Calculated properties

Q: What does PBEsol ΔSCF on HSE06+D3(BJ) geometries give for the mean line of the regular S atoms inside the monolayer MoS2 in a stack of amorphous SiO2 on single-layer MoS2 (remark: one small model of the interface)?
A: The core-level S 2p3/2 binding energy (from the valence band maximum of monolayer MoS2, calibrated to one measured line) is 161.36 eV.

Q: What does ωB97M-V/C-PCM//B3LYP-D4 give for F⁻ attack on a Si(NH2)3-NHCH3 cluster representing SiCN with Si–N bond rupture in aqueous medium (1 M etchant, 3 more waters treated explicitly, associative channel) (remark: this method missed its lab check; ωB97M-V's Si-N barriers are far below those from measured etch rates)?
A: The Gibbs energy barrier at 25 °C (largest rise from the reactants or any minimum reached first) is 75.4 kJ/mol and the log10 of the Eyring rate per bond in s⁻¹ (25 °C, 1 mol/L of etchant) is -0.4.

Q: What does PBE0-D3(BJ) give for the gas-phase reaction Ti(OEt)4 + HF → TiF(OEt)3 + EtOH (remark: not checked against measurements)?
A: The reaction enthalpy at 298 K is -45.3 kJ/mol and the reaction entropy at 298 K and 1 bar is 15 J/(mol K).

Task: estimate the HSE06 result for an adatom of Sb on free-standing monolayer 2H-MoTe2 (remark: such values missed their lab check).
Answer: transition level above valence band (+1/0) 0.39 eV, transition level below conduction band (+1/0) 1.18 eV and transition level relative to the vacuum level (+1/0) -4.82 eV

Q: What does LDA give for polar orthorhombic (Pca21) HfO2 ((101) film at +1% biaxial strain, uniform polarization reversal through the tetragonal structure) (remark: the same calculation in r2SCAN+rVV10 missed its lab check; real films switch at far lower fields)?
A: The intrinsic coercive field from the path's steepest slope (forward) is 18.6 MV/cm and the intrinsic coercive field from the path's steepest slope (backward) is 18.4 MV/cm.

Task: estimate the RPBE//rev-vdW-DF2 result for the reaction SiH4* → SiH3* + H* on Mo(110) precovered with 5.3 Cl per nm² (1.12 nm² cell) (remark: the layer rearranges into a higher form than its reference, and a lower one may exist).
Answer: reverse activation barrier from the separately adsorbed products 0.57 eV and energy of the transition state relative to the gas-phase reactant -0.79 eV

Task: estimate the ωB97M-V//ωB97X-D3(BJ) result for the reaction HfOCl2(g) + e⁻ → HfCl2⁺(g) + O⁻(g) + e⁻ (remark: not checked against measurements).
Answer: thermochemical threshold energy at 0 K 13.27 eV

Q: What does r²SCAN with HSE06 band edges give for a selenium-for-oxygen substitution in sapphire (Al2O3) (remark: an unsure finite-size correction; the host's gap may be too narrow)?
A: The transition level above valence band (+5/+4) is 1.25 eV and the transition level below conduction band (+5/+4) is 6.86 eV.

Q: What does r²SCAN give for an isolated 1.17 nm thick (001) slab of tetragonal AsTa (I41md) (thickness: 8 atomic layers, termination: asymmetric (Ta on top), temperature: 300 K, transport axis: in-plane <100> with the higher conductance) (remark: not checked against measurements; a lower magnetic state may have been missed; magnetic here, unlike the bulk, perhaps spuriously)?
A: The ballistic conductance per width (Fermi level shifted by -0.2 eV) is 6.08 G₀/nm, the ballistic conductance per width (Fermi level shifted by -0.1 eV) is 4.97 G₀/nm, the ballistic conductance per width (Fermi level shifted by +0.1 eV) is 4.02 G₀/nm and the ballistic conductance per width (Fermi level shifted by +0.2 eV) is 3.94 G₀/nm.

Task: estimate the HSE06 on r²SCAN+rVV10 geometries result for a freestanding (001)-oriented monoclinic Hf0.5Zr0.5O2 (P21/c) thin film with a thickness of 6 cation layers (layer-by-layer Hf/Zr alternation, 2 O-to-NH substitution(s) per surface in a 27 Å² cell) (remark: this method missed its lab check; sensitive to the arrangement of H; the k-mesh can miss a band edge).
Answer: ionisation energy (from the bulk band edge, face with the higher vacuum level) 6.87 eV and ionisation energy (from the bulk band edge, face with the lower vacuum level) 6.43 eV

Task: estimate the r²SCAN+rVV10 result for one HF molecule in F-doped silicon oxide (SiOF) with 7 at.% F (amorphous Si36F8O68 model) (at the transition state in the bottleneck of one simulation cell, within a ring of 13 Si and 13 O, centered 2.34 Å from the nearest atom of the unperturbed glass, shortest contact H···O 1.80 Å) (remark: the glass is a bond-switching model).
Answer: harmonic wavenumber of the guest with the glass held still (highest mode) 3780 cm-1, harmonic wavenumber of the guest with the glass held still (2nd highest mode) 570 cm-1, harmonic wavenumber of the guest with the glass held still (3rd highest mode) 550 cm-1, harmonic wavenumber of the guest with the glass held still (4th highest mode) 210 cm-1 and harmonic wavenumber of the guest with the glass held still (5th highest mode) 160 cm-1

Task: estimate the RPBE-D3//r²SCAN+rVV10 result for SiCl2 adsorbed on α-cristobalite SiO2(101) with 4.9 single silanols per nm² (coverage 0.61 per nm², reacted: SiOHCl2 (with OH from the surface, on Si)) (remark: the same calculation in r2SCAN+rVV10 missed its lab check; other products may be lower).
Answer: reactive adsorption energy from the gas (negative if exothermic) -1.58 eV

Task: estimate the rev-vdW-DF2//r²SCAN+rVV10 result for the reaction N-H* + Mo(MeCp)(CO)2(NO) → N-Mo(CO)2(NO)* + MeCpH (Mo(MeCp)(CO)2(NO) = dicarbonyl(methylcyclopentadienyl)(nitrosyl)molybdenum) at a full inhibitor layer of acetic acid (bound by AcOH + NH2* → C2H3O2* + NH3; 4.3 per nm²), less one molecule per cell, on a-Si3N4 slab terminated by NH2 (4.3 nm⁻²) and NH (4.3 nm⁻²) (1.16 nm² supercell) (remark: not checked against measurements; its edge-sharing tetrahedra may be unusually reactive; one patch of a glass that a learned potential made; the slab has a lower form).
Answer: transition-state energy (relative to the separated reactants) 1.70 eV, activation barrier (from the adsorbed state) 2.42 eV, shift of the transition-state energy by the inhibitor (inhibited less uninhibited surface, each at its best site) 0.97 eV, reaction energy (from the separated reactants to the adsorbed products) 1.33 eV and reaction energy (from the separated reactants to the separated products) 1.14 eV

Task: estimate the CCSD(T)//ωB97X-D3(BJ) result for gaseous SnF(NH2)3 (name: triamidofluorotin) (remark: not checked against measurements).
Answer: vertical ionization energy 10.23 eV, adiabatic ionization energy 9.04 eV, adiabatic electron affinity 0.48 eV and anion vertical detachment energy 2.01 eV

Q: What does rev-vdW-DF2//r²SCAN+rVV10 give for the reaction F* + H* → HF(g) (recombinative desorption) at two neighbouring atoms of a step's edge (Si-F and Si-H) on otherwise hydrogen-terminated 4H-SiC(000-1) surface with steps one bilayer high (2.62 nm² surface cell) (remark: not checked against measurements; a structure isn't fully relaxed; its electronic state is in doubt)?
A: The reaction energy (to the separated products) is 4.47 eV.

Q: What does PBEsol ΔSCF on r²SCAN+rVV10 geometries give for a Co atom (bonded to 5 C and Co) of intact adsorbed dicobalt hexacarbonyl tert-butylacetylene on bare RuAl(110) (coverage 1.00 per nm²) (remark: its lab check passed, but had no case like this; its calibration, in a metal, may not carry over; at best metastable, as a reacted form is lower; less sure for a transition metal in a compound)?
A: The core-level Co 2p3/2 binding energy (from the Fermi level, calibrated to one measured line) is 780.03 eV.

Task: estimate the PBE0-D3(BJ) on r²SCAN+rVV10 geometries result for the reaction Si-O + NH3 → Si-NH2 + H-O of one molecule with one Si-O bond in Si4O5N2 in the amorphous state (for one 1.65 Å Si–O bond selected for low transition-state energy, attacked Si coordinated by 2 O and 2 N, leaving O by 2 Si, Si–O–Si angle 91°) (remark: not checked against measurements; a learned potential made the glass).
Answer: energy of the molecule beside the bond before it reacts (relative to the free gas and the empty glass) -0.47 eV

Q: What does r²SCAN give for an In atom (neighbours O at 2.05, 2.06, 2.10, 2.23 and 2.25 Å; nearest metal In at 3.24 Å; 4.91 Å from the defect) at an O vacancy (charge +1; the missing O was bonded to 2 Ga and 1 Zn; nearest metals Ga at 1.6 Å, Zn at 1.7 Å, Ga at 2.1 Å, Zn at 3.6 Å and Zn at 3.6 Å) in amorphous InGaZnO4 (cooled at 3 K/ps) (remark: not checked against measurements; a learned potential made the glass; this method's Ga and In couplings were 30 to 70% too small in two measured radicals; the isotropic part lacks core polarization; this form is never the stable one in HSE06)?
A: The isotropic ¹¹⁵In hyperfine coupling is 55.9 MHz, the principal ¹¹⁵In hyperfine value (smallest in size) is 54.4 MHz, the principal ¹¹⁵In hyperfine value (middle in size) is 54.5 MHz and the principal ¹¹⁵In hyperfine value (largest in size) is 58.8 MHz.

Task: estimate the ωB97M-V//r²SCAN+rVV10 result for MoO2Cl2 adsorbed on a full inhibitor layer of acetic acid (bound by AcOH + OH* → C2H3O2* + H2O; 3.9 per nm²) on a-Ta2O5 slab with 4.7 surface OH per nm² (1.27 nm² supercell) (remark: not checked against measurements; one patch of a glass that a learned potential made; the slab has a lower form).
Answer: molecular adsorption energy (negative if bound) -1.42 eV

Q: What does r²SCAN+rVV10 give for a polar o-phase (Pca21) ZrO2 (001) film with 6 layers of metal ions and vacuum on both sides (polar axis [001], no adsorbates, faces labeled by the initial (as-cut) polarization direction) (remark: not checked against measurements; the film left that phase as it relaxed, and what it became depends on the search)?
A: The mean bond length in cation layer 1 (counted from the polarization's positive face) is 2.050 Å, the mean bond length in cation layer 2 (counted from the polarization's positive face) is 2.104 Å, the mean bond length in cation layer 3 (counted from the polarization's positive face) is 2.119 Å, the mean bond length in cation layer 4 (counted from the polarization's positive face) is 2.125 Å, the mean bond length in cation layer 5 (counted from the polarization's positive face) is 2.110 Å and the mean bond length in cation layer 6 (counted from the polarization's positive face) is 2.051 Å.

Q: What does scalar-relativistic CCSD(T) give for an isolated pair of neutral Mn and Sb atoms (lowest electronic state found, classical scattering by the repulsive part of the potential, by centre-of-mass energy) (remark: not checked against measurements)?
A: The momentum-transfer cross section (at 100 eV) is 4.59 Å² and the momentum-transfer cross section (at 300 eV) is 2.83 Å².

Task: estimate the RPBE result for 3-atom Rh cluster on the TiN(111) surface terminated with a monolayer of O substituting for the next N layer (without surface reaction) (remark: the same calculation in r2SCAN+rVV10 missed its lab check; rests on an intact structure that is metastable against reacting with the surface; an idealized termination).
Answer: energy of the heaped or upright form less the flat-lying form -0.07 eV

Task: estimate the B2GP-PLYP-D3(BJ)//ωB97X-D3(BJ) result for gaseous SiH3OO (name: silylperoxyl radical) (remark: the ion is at best metastable).
Answer: adiabatic ionization energy 9.37 eV

Task: estimate the ωB97M-V//ωB97X-D3(BJ) result for the gas-phase dissociation NiBr⁻ → Ni + Br⁻ (remark: not checked against measurements; the double hybrid and the other functionals disagree; a ground state's spin is unsure).
Answer: dissociation energy at 0 K 1.57 eV

Q: What does CCSD(T)//ωB97X-D3(BJ) give for the gas-phase electron–GeHFCl collision process yielding the GeHF⁺ fragment ion, a neutral Cl atom and 2 free electrons (remark: not checked against measurements)?
A: The thermochemical threshold energy at 0 K is 12.31 eV.

Q: What does harmonic transition-state theory on RPBE//rev-vdW-DF2 give for direct dissociation of CF* to adsorbed C and adsorbed F over Ir(111)?
A: The log10 of the forward rate constant in s⁻¹ (200 °C) is -4.2, the log10 of the forward rate constant in s⁻¹ (300 °C) is -1.2, the log10 of the forward rate constant in s⁻¹ (400 °C) is 0.9 and the log10 of the backward rate constant in s⁻¹ (300 °C, per site at unit coverages) is 4.1.

Q: What does HSE06 on r²SCAN geometries give for an In atom (bonded to 5 O; to 6 O without the defect; 3.20 Å from the defect) at interstitial H (charge -1; as H on metal; nearest metals Zn at 1.7 Å, Zn at 1.9 Å, In at 2.5 Å, Zn at 2.6 Å and Zn at 2.7 Å) in amorphous In-Zn oxide (In:Zn = 1:5) (remark: such values missed their lab check, which had only other elements; a learned potential made the glass; usually not the lowest form at this charge)?
A: The quadrupole coupling C_Q of ¹¹⁵In is 144 MHz.

Q: What does rev-vdW-DF2 give for CH4 adsorbed on Al/Sc-terminated Al3Sc(111) (remark: this method missed its lab check)?
A: The adsorption energy (negative if bound) is -0.19 eV.

Q: What does RPBE//rev-vdW-DF2 give for a (100)-oriented surface of tetragonal Si2W (I4/mmm) (axes: 3.2 × 3.2 × 7.9 Å) (remark: not checked against measurements)?
A: The surface energy is 2.5 J/m2.

Task: estimate the r²SCAN on r²SCAN+rVV10 geometries result for 2H-phase WS2 (P63/mmc) with 1.56% N-for-S substitution (dopant concentration 5.7×10²⁰ cm⁻³) (bulk layered structure, periodically repeated neutral impurities, r2SCAN+rVV10 lattice of the pure host, spin-orbit coupling not included) (remark: not checked against measurements).
Answer: Fermi level below the valence band edge (undoped host with as many holes in jellium) 0.356 eV

Q: What does r²SCAN+rVV10 give for monoclinic (P21/c) ZrO2 with Nb on 12.5% of the cation sites and compensating vacancies on 3.12% of the cation sites (stress-free, one quasi-random Zr27Nb4O64 cell)?
A: The mean Bader charge of Nb is 2.85 e, the mean Bader charge of Zr is 2.68 e and the mean Bader charge of O is -1.31 e.

Task: estimate the LAK on r²SCAN geometries result for an O atom (bonded to 2 In and 1 Zn at 1.91 to 2.10 Å) in amorphous oxide with a metal composition of In:Ga:Zn = 4:1:1 (defect-free, melt-quenched sample 2) (remark: such values missed their lab check; a learned potential made the glass; the sign means little, as η is near 1).
Answer: quadrupole coupling C_Q of ¹⁷O 3.54 MHz